Simulation summary

tetragonal Ag3 Cu1 La4 (No. 123) by r²SCAN → ΔH_f -0.22 eV per atom
monoclinic Br2 Ca4 Te3 (No. 12) by HSE06 → theoretical E_g^dir 3.33 eV, theoretical energy gap including spin-orbit interaction 2.73 eV, theoretical minimum direct band gap with spin-orbit coupling 3.15 eV
monoclinic Br6 K2 Np1 Tl1 (No. 14) by r2SCAN+rVV10 shifted to the HSE06 gap → n (λ = 589 nm, E at 11° to c) 1.80, refractive index at 589 nm in a direction 42° from the a axis 1.81, refractive index n along [010] at λ = 589 nm 1.84
Ba2Zn4Sn3Ge (P-4m2) by r²SCAN → D_calc 6.50 g/cc
orthorhombic Ni1 Pd2 Pt7 Sb2 (No. 65) by r²SCAN → net spin moment 0.00 μ_B/atom
triclinic C14H8Br2N2O2Re (No. 2) by HSE06 → theoretical E_g^dir 1.40 eV
tetragonal Ag1 N1 Sc2 Y1 (No. 123) by r²SCAN → net spin moment 0.20 μ_B/atom
cubic Fe3 In1 O12 Sr4 (No. 229) by HSE06 → theoretical E_gap 0.00 eV
hexagonal ruthenium monoboride (No. 194) by r²SCAN → DOS(E_F) 0.24 per eV per atom
tetragonal Bi1 Cu2 Li1 O4 (No. 129) by r2SCAN+U → ΔH_f -1.24 eV per atom
LiBO2 (P21/c) by r²SCAN → elastic stiffness constant C11 189 GPa, elastic stiffness constant C12 69.7 GPa, elastic stiffness constant C13 53.8 GPa, elastic stiffness constant C22 278 GPa, elastic stiffness constant C23 25.3 GPa, elastic stiffness constant C33 43.7 GPa
hexagonal Ga3 Ir1 Si2 Y3 (No. 189) by r²SCAN → average volume of yttrium atoms by Bader partitioning 15.3 Å^3, average volume of iridium atoms by Bader partitioning 24.9 Å^3, average volume of gallium atoms by Bader partitioning 16.9 Å^3, average volume of silicon atoms by Bader partitioning 25.4 Å^3